{"formula": "zinc-blende InP", "case": "niobium-on-indium substitution (Nb_In), N↑ − N↓ equivalent to 0 μB at q = +2 and 1 μB at q = +1", "xc": "HSE", "remark": "such values missed their lab check", "reorganization energy in charge state +2, from the optimized geometry of charge state +1 [eV]": 0.17, "mean number of phonons emitted (Huang–Rhys factor) on relaxing in charge state +2 from the charge +1 geometry": 6.8, "effective phonon energy at charge +2, +2/+1 configuration coordinate [meV]": 23, "reorganization energy in charge state +1, from the optimized geometry of charge state +2 [eV]": 0.17, "mean number of phonons emitted (Huang–Rhys factor) on relaxing in charge state +1 from the charge +2 geometry": 6.7, "effective phonon energy at charge +1, +2/+1 configuration coordinate [meV]": 23}
{"formula": "AlAs (F-43m) with Si on 3.12% of the As sites (6.8×10²⁰ cm⁻³)", "case": "periodic array of neutral dopants, at the undoped r2SCAN lattice, no spin-orbit coupling", "xc": "LAK on r2SCAN geometries", "remark": "not checked against measurements", "theoretical host E_g without dopants [eV]": 2.167}
{"formula": "diamond cubic Si", "case": "sulfur-antimony pair (S_Si–Sb_Si), N↑ − N↓ equivalent to 0 μB at q = +1 and 1 μB at q = 0", "xc": "HISS", "remark": "it has rearranged away from the named sites; depends on the cell's size; such values missed their lab check", "E_abs for electron photoemission to the conduction band from q = 0 (vertical) [eV]": 0.08, "classical (Franck-Condon) emission energy for radiative hole capture at charge 0 [eV]": 1.33, "E_abs for hole photoemission to the valence band from q = +1 (vertical) [eV]": 1.39}
{"formula": "TaSi₂", "sg": "P6₂22", "case": "free-standing [101̄0] nanowire (d = 0.82 nm), 30 atoms per unit cell, composition Ta₁₀Si₂₀, T = 300 K, transport along the wire axis", "xc": "PBEsol on rescaled r2SCAN geometries", "remark": "not checked against measurements", "ballistic Landauer conductance [G₀]": 2.86, "ballistic conductance per unit area [×10¹⁵ S/m²]": 0.426, "area-normalized ballistic conductance relative to bulk": 1.19, "σ/σ_bulk in the constant relaxation time approximation with τ = τ_bulk": 0.922}
{"formula": "the reaction IrCp(CO)2* + O* → IrCp(CO)* + CO2* on Ir(111) precovered with 7.4 O per nm²", "case": "1.61 nm² cell", "xc": "harmonic transition-state theory on optB88-vdW//rev-vdW-DF2", "remark": "the same calculation in rev-vdW-DF2 missed its lab check on clean surfaces' barriers; the barrier may be far too high, as the path may not begin at the reactant's lowest pose; may be too fast, as any rise to the separated fragments isn't counted", "log10 of the forward rate constant in site⁻¹ s⁻¹ at 200 °C and unit coverages": 1.7, "log10 of the forward rate constant in site⁻¹ s⁻¹ at 300 °C and unit coverages": 3.7, "log10 of the forward rate constant in site⁻¹ s⁻¹ at 400 °C and unit coverages": 5.1}
{"formula": "Ge-O cleavage reaction in the wet etch of Ge silicate by aqueous HF₂⁻ (model cluster GeF₃-OSi(OH)₃)", "case": "3 additional explicit water molecules, 1 M etchant, associative mechanism", "xc": "ωB97M-V/SMD//B3LYP-D4", "remark": "this method missed its lab check", "E_el(product complex) − E_el(separated reactants) [kJ mol⁻¹]": -184.7}
{"formula": "aqueous [SiF₃(BH₃)]⁻ → [SiF₃(OBH₃)]⁻ conversion by CH₃C(O)OOH with release of CH₃COOH", "case": "1 mol dm⁻³ in pure water, undissociated forms, no explicit solvent", "xc": "LC-ωPBE-D3(BJ)/SMD//B3LYP-D4", "remark": "checked against only a few measurements", "reaction free energy at 25 °C [kJ mol⁻¹]": -443.9}
{"formula": "F-substituted α-Al₂O₃(0001) (initially bare, 10.2 O replaced per nm², 2 F per replaced O)", "case": "in-plane supercell area: 1.37 nm2", "xc": "r2SCAN+rVV10", "remark": "a rebuilt layer, which a real surface needn't reach", "mean Bader charge before the modification, lifted surface Al bonded to 5 F of the added atoms [e]": 2.55, "mean Bader charge of lifted surface Al bonded to 5 F from the added atoms, after modification [e]": 2.64}
{"formula": "on-surface decomposition of Al(CH₃CH(CH₂)CH₃)2Cl* to Al(CH₃CH(CH₂)CH₃)2* and Cl* on D0₂₃ ZrAl₃(110) with Al termination", "xc": "rev-vdW-DF2", "remark": "this method puts whole depositions too far uphill", "reaction energy relative to isolated adsorbed species, without coadsorbate interactions [eV]": -0.13}
{"formula": "Au(111) slab, initially bare, with Cl surface coverage of 6.9 atoms per square nanometre", "case": "removal of one surface atom as Au(g), in-plane supercell area: 0.87 nm2", "xc": "rev-vdW-DF2//r2SCAN+rVV10", "remark": "not checked against measurements; a rebuilt layer, which a real surface needn't reach; an upper bound", "energy required for removal at the least strongly held site found, any ligands being taken from the surface [eV]": 3.47}
{"formula": "AlH(CH₃)₂/CoAl(110) adsorption system (Al/Co-terminated, 3.3 PF₃/nm² preadsorbed)", "case": "periodic surface cell of 0.91 square nanometres", "xc": "optB88-vdW//rev-vdW-DF2", "remark": "the same calculation in rev-vdW-DF2 missed its lab check on clean surfaces; a pose with a barely broken bond is lower; an adsorbed state may be short-lived; only a state on top of the layer, and a chemisorbed one may have been missed; it may split as it lands", "adsorption energy (negative values indicate binding) [eV]": -0.53}
{"formula": "ZrB₂", "sg": "P6/mmm", "case": "tin-on-boron substitution (Sn_B)", "xc": "RPBE on r2SCAN geometries", "remark": "not checked against measurements; may not be converged with the cell's size", "solution energy of Sn relative to bulk Sn and bulk B [eV]": 6.89}
{"formula": "amorphous gallium zinc oxide with an atomic Ga:Zn ratio of 5:1", "case": "Ga atom (bonded to 4 O; 3.74 Å from the defect) at interstitial H (charge -1; as a hydroxyl; nearest metals Zn at 2.5 Å, Ga at 2.5 Å, Ga at 2.6 Å, Ga at 2.6 Å and Ga at 2.8 Å)", "xc": "HSE06 on r2SCAN geometries", "remark": "such values missed their lab check; a learned potential made the glass; metals trap two of the electrons", "⁷¹Ga quadrupole coupling C_Q (eQV_zz/h) [MHz]": -18.4}
{"formula": "β-Si3N4(0001) with 6.0 NH2 and 6.0 NH per nm²", "case": "band of the Si-N stretch of NH2 bonded to Si (one mode per cell) at the reacting site after the step N-H* + SiH3(NiPr2) → N-SiH3* + HNiPr2, 1.5 nm² cell", "xc": "GGA-PBEsol", "remark": "such values missed their lab check in r2SCAN+rVV10; the product may have lower forms", "harmonic frequency [cm-1]": 830}
{"formula": "fluorinated monoclinic ZrO₂(001) with a bridging-F coverage of 7.5 nm⁻²", "case": "recoil ejection of ZrF2 from the surface, Zr at z_top − 1.14 Å (z_top = highest atom), ZrF₂ kicked as one unit along the outward normal with its shared ligands, bonded to the surface via 4 Zr-O and 2 F-Zr, A = 1.07 nm², T = 0 K, 13.88 eV recoil, single trajectory, fragment = kicked atoms + ligands that went with them − any that came off", "xc": "r2SCAN molecular dynamics", "Δz of the departing fragment at 13.13 fs [angstrom]": 0.58, "Δz of the departing fragment at 24.28 fs [angstrom]": 1.01, "Δz of the departing fragment at 39.28 fs [angstrom]": 1.51, "Δz of the departing fragment at 56.26 fs [angstrom]": 2.01, "Δz of the departing fragment at 76.46 fs [angstrom]": 2.51, "Δz of the departing fragment at 102.79 fs [angstrom]": 3.01}
{"formula": "interstitial boron just below the molybdenum (100) surface", "case": "1.3 B/nm², most stable site at a depth of 2.15–4.3 Å", "xc": "rev-vdW-DF2", "remark": "this method missed its lab check on pure metals", "boron absorption energy (gas reference: BH₃ minus 3/2 H₂, negative for exothermic uptake) [eV]": 0.27, "energy relative to adsorbed B [eV]": 2.59}